Simulation summary

antiparallel PtS₂ homobilayer with the stacking sequence AbC AcB, 2 GPa pressure applied perpendicular to the layers, first letter is the lowest site, anion sites in capitals by rev-vdW-DF2 (remark: not checked against measurements) -> valence band edge E_v relative to the vacuum above the top surface -5.827 eV, E_CBM w.r.t. the vacuum above the top surface -4.911 eV